First-principles data

When ordered Mo₀.₂₅W₀.₇₅O₂F₂ (#44) is calculated with r²SCAN+rVV10, the ρ_calc is 6.223 g cm⁻³, the average nearest-neighbor distance is 1.800 Å, the unit-cell parameter a is 5.452 Å, the unit-cell edge length b is 16.52 Å, the c lattice constant is 5.496 Å and the average distance between W and its 6 nearest neighbours is 1.921 Å.
When Hf₄Ir₃RhAs₄ (#215) is calculated with DFT (r2SCAN), the ρ_calc is 12.53 g cm⁻³, the average nearest-neighbor distance is 2.624 Å, the unit-cell parameter a is 6.076 Å, the average distance between Rh and its 8 nearest neighbours is 2.623 Å and the average distance between Ir and its 8 nearest neighbours is 2.634 Å.
When ordered Cs₁.₅Rb₀.₅NaAs (#156) is calculated with hybrid DFT (HSE06), the ρ_calc is 3.470 g cm⁻³, the average nearest-neighbor distance is 3.406 Å, the unit-cell parameter a is 5.414 Å, the c lattice constant is 12.82 Å, the average distance between Rb and its 11 nearest neighbours is 3.780 Å and the average distance between Cs and its 11 nearest neighbours is 3.893 Å.
We ran hybrid DFT (HSE06) on YBiNb₂O₈ (#82) and found that its ρ_calc is 6.600 g cm⁻³, its average nearest-neighbor distance is 1.948 Å, its unit-cell parameter a is 5.249 Å, its c lattice constant is 11.17 Å, its average distance between Bi and its 8 nearest neighbours is 2.431 Å and its average distance between Y and its 8 nearest neighbours is 2.374 Å.
We ran DFT (r2SCAN) on ordered CaCd₀.₇₅Hg₀.₂₅Ge (#121) and found that its ρ_calc is 5.740 g cm⁻³, its average nearest-neighbor distance is 2.925 Å, its unit-cell parameter a is 6.240 Å, its c lattice constant is 14.69 Å, its average distance between Hg and its 12 nearest neighbours is 3.092 Å and its average distance between Cd and its 12 nearest neighbours is 3.093 Å.
We ran hybrid DFT (HSE06) on Ca₂SnS₂O₂ (#55) and found that its ρ_calc is 3.887 g cm⁻³, its average nearest-neighbor distance is 2.312 Å, its unit-cell parameter a is 5.899 Å, its unit-cell edge length b is 12.19 Å, its c lattice constant is 3.504 Å and its mean nearest-neighbour distance of O is 2.241 Å.
We ran DFT-PBEsol on TiO₂ (titanium dioxide) (#15) and found that its ρ_calc is 2.350 g cm⁻³, its average nearest-neighbor distance is 1.807 Å, its unit-cell parameter a is 15.76 Å, its unit-cell edge length b is 5.542 Å, its c lattice constant is 10.07 Å and its lattice parameter β (conventional cell) is 129.7 deg. Measurements on TiO2 (rutile, P42/mnm) find a density of 4.25 g/cm³ (synthetic).
When LaYNi₂O₅ (#6) is calculated with hybrid DFT (HSE06), the ρ_calc is 6.406 g cm⁻³, the average nearest-neighbor distance is 2.008 Å, the unit-cell parameter a is 6.439 Å, the unit-cell edge length b is 5.318 Å, the c lattice constant is 6.438 Å and the lattice parameter β (conventional cell) is 90.30 deg.